| formula | case | functional | remark | result |
|---|---|---|---|---|
| Rh atom occupying an Ru site in amorphous Ru46W28N26 | site average | r2SCAN | not checked against measurements; a learned potential made the glass; some hops end in hardly any well; only 2 sites gave a value; sites were chosen for an easy hop of the host's atom | ΔE‡ for the hop into a neighboring Ru vacancy 0.62 eV; vacancy-hop activation energy relative to Ru self-diffusion (migration barrier difference minus binding energy) -0.38 eV |
| Al on Ru's site in amorphous Ru50Zr50 | mean over sites | r2SCAN | not checked against measurements; a learned potential made the glass; sites were chosen for an easy hop of the host's atom | ΔE‡ for the hop into a neighboring Ru vacancy 1.31 eV |
| Si atom occupying an Ru site in amorphous Ru37Ta37N26 | site average | r2SCAN | not checked against measurements; a learned potential made the glass; only 2 sites gave a value; sites were chosen for an easy hop of the host's atom | ΔE‡ for the hop into a neighboring Ru vacancy 1.29 eV |
| Mo atom occupying an Ru site in amorphous Ru70Ta30 | site average | PBEsol on r²SCAN geometries | not checked against measurements; a learned potential made the glass; sites were chosen for an easy hop of the host's atom | ΔE‡ for the hop into a neighboring Ru vacancy 0.30 eV |
| Cu atom occupying an Ru site in amorphous Ru37Ta37N26 | site average | r2SCAN | not checked against measurements; a learned potential made the glass; only 2 sites gave a value; sites were chosen for an easy hop of the host's atom | ΔE‡ for the hop into a neighboring Ru vacancy 0.78 eV |
| Cu atom occupying an Ru site in amorphous Ru72B28 | site average | r2SCAN | not checked against measurements; a learned potential made the glass; sites were chosen for an easy hop of the host's atom | ΔE‡ for the hop into a neighboring Ru vacancy 0.43 eV |
| Mo atom occupying an Ru site in amorphous Ru50Zr50 | site average | r2SCAN | not checked against measurements; a learned potential made the glass; sites were chosen for an easy hop of the host's atom | ΔE‡ for the hop into a neighboring Ru vacancy 1.12 eV |